Simulation summary

According to PBEsol, trigonal Y2LuAuZn2 (P-3m1, trigonal) has a volume of 21.5 Å³/atom.
At the BLYP level, CaAg2Sn3 (P6/mmm) shows a density of states within about 0.2 eV of the Fermi level of 0.457 states/eV per atom.
According to HSE06, trigonal Na3In3SeS5 (P31m, trigonal) (at 1 GPa) has a lowest optical phonon at the zone centre (negative if imaginary) of 82.70 cm⁻¹.
At the PBEsol level, trigonal Hg3Zn5S7Se (P3m1, trigonal) shows an electron effective mass of 0.07 m_e.
According to r²SCAN, monoclinic PdCu2 (C2/m, monoclinic) (+2.4% [100] uniaxial strain) has a density of states within about 0.2 eV of the Fermi level of 0.328 states/eV per atom, an energy relative to the unstrained cell of 2.020 meV/atom and a uniaxial stress, positive in tension of 2.251 GPa.
According to r2SCAN+rVV10, rhombohedral BaGa2PbO6 (R-3, rhombohedral) has an electron effective mass of 0.39 m_e.
At the MS1 level, Ti6Al2O (Fm-3m) shows a formation energy of -0.86 eV/atom.
According to PBEsol, cubic MnCo (Pm-3m, cubic) has a magnetic moment of 2.00 μB/atom.
At the r2SCAN+SOC level, rhombohedral TiV2MoO6 (R3, rhombohedral) (remark: doubtful) shows a magnetic moment of 0.20 μB/atom.
According to WC, rhombohedral MoW2B6 (R-3m, rhombohedral) has a density of states within about 0.4 eV of the Fermi level of 0.437 states/eV per atom.
According to r²SCAN, orthorhombic Cs2Mg3SiAs4 (C222, orthorhombic) has a density of 3.865 g/cm³, a mean distance to the nearest neighbour of 2.772 Å, a lattice constant a of 6.144 Å, a lattice constant b of 15.19 Å, a lattice constant c of 6.135 Å and a mean distance from Cs to its 20 nearest neighbours of 4.167 Å.
According to GAM, orthorhombic ZnZr3 (Cmcm, orthorhombic) (lattice fixed to that of MgZr3) has a density of states within about 0.2 eV of the Fermi level of 1.482 states/eV per atom.